Calculations on Cs2Ag2GeS4 (space group Fddd) with r2SCAN+rVV10 yield a mean atomic volume of 28.5 Å^3/atom.
Calculations on lithium manganese oxide (Li₈MnO₆) (space group R3̄) with DFT-HSE06 yield a computed band gap E_g of 3.71 eV.